r²SCAN run on PrZn3P3 [P63/mmc] finished: volumetric mass density = 5.04 g/cc
r²SCAN+U run on CrSnSbO6 [P4_2nm] finished: bulk/shear modulus ratio = 1.96, longitudinal speed of sound = 7.55 km/s, transverse speed of sound = 4.16 km/s, average sound speed v_avg = 4.63 km/s, Debye temperature (Θ_D) = 616 K, κ_min = 1.8 W/mK
r²SCAN+U run on YCr2MoO6 [R3] finished: band gap pressure coefficient = 21.8 meV/GPa, calculated change in band gap per unit volumetric strain = -3.91 eV, calculated direct-gap volume deformation potential a_V = -1.98 eV, logarithmic derivative of the magnetic moment with respect to volume = 0.26, bulk modulus B = 180 GPa
r²SCAN run on Ba2Sr6Ca [C2/m] finished: ρ × λ (worst axis) = 102 ×10⁻¹⁶ Ω m², charge-current spin polarization P_j = 19 %
r²SCAN+rVV10 run on Cr2(NH3)6(NH2)3I3 [P6_3/mmc] finished: V_zz at the Cr nucleus = -1.41 ×10²¹ V/m², asymmetry parameter of the electric field gradient at Cr = 0.00, abs(C_Q) for Cr = 5.12 MHz, highest ν_NQR(Cr) = 2.56 MHz
r²SCAN run on Sr5Zr3F22 [P2_12_12] finished: bulk/shear modulus ratio = 2.24, longitudinal speed of sound = 5.20 km/s, transverse speed of sound = 2.75 km/s, average sound speed v_avg = 3.07 km/s, Debye temperature (Θ_D) = 384 K, κ_min = 1.0 W/mK
r²SCAN+rVV10 run on RaOs2F12 [P-1] finished: average Ra Bader charge = 1.82 e, average Os Bader charge = 2.75 e, average F Bader charge = -0.61 e
r²SCAN run on La2Rh3AlSi4 [P-4m2] finished: bulk modulus K = 137 GPa
r²SCAN run on BaMg3In2 [C2/m] finished: average volume per atom = 29.1 Å^3/atom
r²SCAN+rVV10 run on RbKH2Br4 [I422] finished: n(Rb 4p) per atom summed over filled states = 6.0, occupied Rb 4p band center relative to the valence band maximum = -8.85 eV, n(K 3p) per atom summed over filled states = 6.0, occupied K 3p band center relative to the valence band maximum = -11.95 eV, n(H 1s) per atom summed over filled states = 0.6, occupied H 1s band center relative to the valence band maximum = -4.51 eV
r²SCAN+rVV10 run on Y3Te2Se [C2/m] finished: calculated band gap with SOC = 0.00 eV
r²SCAN+rVV10 run on C12H11IO4 [P-1] finished: bulk/shear modulus ratio = 2.03, longitudinal speed of sound = 3.09 km/s, transverse speed of sound = 1.68 km/s, average sound speed v_avg = 1.88 km/s, Debye temperature (Θ_D) = 258 K, κ_min = 0.76 W/mK